formula	space group	method	formation energy [eV per atom]
La₂TlCl₇	C2/m	r²SCAN+rVV10	-2.4
FeRhPt3	Cmcm	DFT-r2SCAN	-0.2